Zr6As2S (C2/m) / DFT (r2SCAN) / formation energy: -1.09 eV/atom
Ti₅Rh₆Ga (Immm) / DFT (r2SCAN) / mean Bader basin volume (Ti): 9.6 Å³ / mean Bader basin volume (Rh): 19.1 Å³ / mean Bader basin volume (Ga): 11.8 Å³
RbLiNpSe₃ (Cmcm), 237Np Mössbauer spectrum / r2SCAN+rVV10 / isomer shift against NpAl2 (Np): 0.00 mm/s
Ca₂ZnSi₃ (Imm2) / DFT (r2SCAN) / interband ε2 (3 eV): 12 / interband ε2 (5 eV): 7.8